BeB2C2 [Pmmn] by r2SCAN meta-GGA → square root of the per-axis mean-square displacement (MSD) of Be at 0 K 0.064 angstrom, square root of the per-axis mean-square displacement (MSD) of B at 0 K 0.050 angstrom, square root of the per-axis mean-square displacement (MSD) of C at 0 K 0.049 angstrom
hafnium diselenide [R3̄m] by r²SCAN+rVV10 → square root of the per-axis mean-square displacement (MSD) of Hf at 0 K 0.035 angstrom, square root of the per-axis mean-square displacement (MSD) of Se at 0 K 0.041 angstrom
CuPtRhS₄ [Imma] by r2SCAN meta-GGA → square root of the per-axis mean-square displacement (MSD) of Cu at 0 K 0.048 angstrom, square root of the per-axis mean-square displacement (MSD) of Pt at 0 K 0.027 angstrom, square root of the per-axis mean-square displacement (MSD) of Rh at 0 K 0.031 angstrom, square root of the per-axis mean-square displacement (MSD) of S at 0 K 0.044 angstrom
SrTiTeO₆ [P3̄1c] by r2SCAN meta-GGA → square root of the per-axis mean-square displacement (MSD) of Sr at 0 K 0.042 angstrom, square root of the per-axis mean-square displacement (MSD) of Ti at 0 K 0.042 angstrom, square root of the per-axis mean-square displacement (MSD) of Te at 0 K 0.031 angstrom, square root of the per-axis mean-square displacement (MSD) of O at 0 K 0.057 angstrom
Mn₂FeCr₃O₈ [R3̄m] by r²SCAN+U → square root of the per-axis mean-square displacement (MSD) of Mn at 0 K 0.042 angstrom, square root of the per-axis mean-square displacement (MSD) of Fe at 0 K 0.039 angstrom, square root of the per-axis mean-square displacement (MSD) of Cr at 0 K 0.036 angstrom, square root of the per-axis mean-square displacement (MSD) of O at 0 K 0.051 angstrom
CuMgO2 [Cmme] by r2SCAN meta-GGA → square root of the per-axis mean-square displacement (MSD) of Cu at 0 K 0.039 angstrom, square root of the per-axis mean-square displacement (MSD) of Mg at 0 K 0.049 angstrom, square root of the per-axis mean-square displacement (MSD) of O at 0 K 0.053 angstrom
LiMgN [Pnma] by r2SCAN meta-GGA → square root of the per-axis mean-square displacement (MSD) of Li at 0 K 0.082 angstrom, square root of the per-axis mean-square displacement (MSD) of Mg at 0 K 0.050 angstrom, square root of the per-axis mean-square displacement (MSD) of N at 0 K 0.055 angstrom
BaLa₂PdO₅ [P4/mbm] by r2SCAN meta-GGA → square root of the per-axis mean-square displacement (MSD) of Ba at 0 K 0.041 angstrom, square root of the per-axis mean-square displacement (MSD) of La at 0 K 0.032 angstrom, square root of the per-axis mean-square displacement (MSD) of Pd at 0 K 0.032 angstrom, square root of the per-axis mean-square displacement (MSD) of O at 0 K 0.063 angstrom
monoclinic barium orthotitanate by r2SCAN meta-GGA → square root of the per-axis mean-square displacement (MSD) of Ba at 0 K 0.039 angstrom, square root of the per-axis mean-square displacement (MSD) of Ti at 0 K 0.040 angstrom, square root of the per-axis mean-square displacement (MSD) of O at 0 K 0.068 angstrom
BaCaZnBi₂ [Cmc2₁] by r²SCAN+rVV10 → square root of the per-axis mean-square displacement (MSD) of Ba at 0 K 0.043 angstrom, square root of the per-axis mean-square displacement (MSD) of Ca at 0 K 0.054 angstrom, square root of the per-axis mean-square displacement (MSD) of Zn at 0 K 0.052 angstrom, square root of the per-axis mean-square displacement (MSD) of Bi at 0 K 0.036 angstrom
Au₃AsS₃ [R3c] by r2SCAN meta-GGA → square root of the per-axis mean-square displacement (MSD) of Au at 0 K 0.043 angstrom, square root of the per-axis mean-square displacement (MSD) of As at 0 K 0.046 angstrom, square root of the per-axis mean-square displacement (MSD) of S at 0 K 0.053 angstrom
MgInCrO₄ [P4₁22] by r²SCAN+U → square root of the per-axis mean-square displacement (MSD) of Mg at 0 K 0.049 angstrom, square root of the per-axis mean-square displacement (MSD) of In at 0 K 0.033 angstrom, square root of the per-axis mean-square displacement (MSD) of Cr at 0 K 0.036 angstrom, square root of the per-axis mean-square displacement (MSD) of O at 0 K 0.052 angstrom